DFT results

Ti2LaSrO6 (No. 31), La_Sr (q = 0) defect, supercell size: 40 atoms, reference: pure elements
functional: DFT-r2SCAN
formation energy: -0.16 eV

InGeS3 (C2/m)
functional: HISS
theoretical band gap: 1.79 eV